Simulation summary

formula & case & theory & remark & result \\
\hline
CF3C(O)2CHC(CF3)O* dissociation into CHC(CF3)O* and CF3C(O)O* on Ru(0001) & - & harmonic transition-state theory on RPBE//rev-vdW-DF2 & - & log10 of the forward rate constant in s⁻¹ at 200 °C 11.8; log10 of the forward rate constant in s⁻¹ at 300 °C 12.1; log10 of the forward rate constant in s⁻¹ at 400 °C 12.3; log10 kb (s⁻¹ per site, unit coverages) at 300 °C -1.2 \\
SiI2(CH3)2(ads) → SiI(CH3)2(ads) + I(ads) on the Mo(110) surface & - & harmonic transition-state theory on optB88-vdW//rev-vdW-DF2 & the same calculation in rev-vdW-DF2 missed its lab check on barriers; it probably has a faster way to split; further bonds break past the saddle & log10 of the forward rate constant in s⁻¹ at 200 °C 12.3; log10 of the forward rate constant in s⁻¹ at 300 °C 12.3; log10 of the forward rate constant in s⁻¹ at 400 °C 12.4; log10 kb (s⁻¹ per site, unit coverages) at 300 °C 7.6; log10 of the reactive sticking coefficient at 300 °C 0.0 \\
the reaction Al(hfac)(CH3)* → Al(CH3)* + hfac* on Rh(211) & hfac: hexafluoroacetylacetonate & harmonic transition-state theory on optB88-vdW//rev-vdW-DF2 & the same calculation in rev-vdW-DF2 missed its lab check on barriers & log10 of the forward rate constant in s⁻¹ at 200 °C 1.4; log10 of the forward rate constant in s⁻¹ at 300 °C 3.6; log10 of the forward rate constant in s⁻¹ at 400 °C 5.2; log10 kb (s⁻¹ per site, unit coverages) at 300 °C 8.9 \\